Computed values

Calculations on a 2D sheet of HfPt3S3Te2Se3 with CHGNet 0.3.0 (machine-learned potential) yield a mixing enthalpy ΔH_mix with respect to HfPt3S3Se5 and HfPt3S3Te5 in the same 2D structure of -11.49 meV/atom.